## NbSiC2 (P63mc), (10-10) surface, 13.8 Å film
LDA results
work function φ: 4.95 eV

## TiH$_2$ (titanium hydride), (101) film, ≈8-Å-thick layer
PBE results
work function φ: 4.12 eV

## Sc3In, (111) film, about 8 Å thick, with Al for the outermost In
PBE results
work function φ: 3.17 eV

## (001)-oriented monoclinic ScBN$_2$ surface (C2/m, No. 12), thickness t = 4.9 Å
PBE results
work function φ: 4.52 eV

## Zn2Al3 (Immm), (010) surface, 7.1 Å film
PBEsol results
work function φ: 4.14 eV

## 1T-titanium diselenide (P$\bar{3}$m1, No. 164), sheet, 3-layer-thick film
optB88-vdW results
work function φ: 5.66 eV

## Mo (molybdenum), (001) film, ≈11-Å-thick layer
r2SCAN results
work function φ: 3.84 eV

## CoCu3 (C2/c), (001) surface, 7.0 Å film
PBEsol results
work function φ: 4.72 eV

## (0001)-oriented hexagonal Mn$_3$Ir surface (P6$_3$/mmc, No. 194), thickness t = 4.0 Å
PBEsol results
remark: doubtful
work function φ: 5.17 eV

## (10$\bar{1}$0)-oriented hexagonal FeBC surface (P6$_3$mc, No. 186), thickness t = 4.7 Å
LDA results
work function φ: 5.10 eV

## orthorhombic MoReS$_4$ (Pmma, No. 51), sheet, 2-layer-thick film
PBE+D3(BJ) results
work function φ: 4.39 eV

## InSb, (110) film, about 9 Å thick, with N for the outermost Sb
PBEsol results
work function φ: 4.54 eV

## PbGe (P3m1), (11-20) surface, 3.9 Å film
PBEsol results
work function φ: 4.05 eV

## (11$\bar{2}$0)-oriented rhombohedral Ru$_2$N surface (R$\bar{3}$m, No. 166), thickness t = 6.8 Å
PBEsol results
work function φ: 4.66 eV

## (110)-oriented tetragonal InSn surface (P4/mmm, No. 123), thickness t = 7.0 Å
PBEsol results
work function φ: 4.07 eV

## InTe (indium monotelluride), iodine dopant on a tellurium site (I$_{Te}$) in a sheet, 25% I substitution
LDA results
remark: doubtful
work function φ: 4.45 eV